Computed values

non-crystalline In-Zn oxide of metal composition In:Zn = 1:5, O atom (neighbours Zn at 1.94 Å (which has 4 O), Zn at 1.99 Å (4 O), Zn at 2.10 Å (5 O), In at 2.15 Å (6 O); 3.1 Å from the defect) at an O vacancy (charge +2; the missing O was bonded to 4 Zn; nearest metals Zn at 2.2 Å, Zn at 2.2 Å, Zn at 2.3 Å, Zn at 2.6 Å and In at 2.9 Å), 1 eV broadening applied, energy calibrant: measured ZnO peak by r2SCAN with a full core hole (remark: such values missed their lab check; a learned potential made the glass) -> O K-edge absorption onset at a cross section of 0.25 Mb 531.82 eV, center of gravity of the O K-edge absorption from 528 to 548 eV 538.56 eV, E_peak (O K-edge XAS, peak 1 of 2) 534.0 eV, O K-edge NEXAFS peak energy (2nd peak out of 2) 539.6 eV